DFT results

Fe$_2$Ni$_2$Pt [#107]; PBEsol (remark: doubtful); total magnetic moment per atom 1.4 μB/atom
CuNb [#221]; PBE (remark: doubtful); density of states within about 0.2 eV of the Fermi energy 0.637 states/eV per atom
ordered Ge$_{0.75}$Si$_{0.25}$ [#12], +2% [001] uniaxial strain; GFN1-xTB (tight binding); volume 24 Å3/atom
MoSeTe, two-dimensional crystal; PBE (remark: doubtful); density of states within about 0.2 eV of the Fermi energy 0.214 states/eV per atom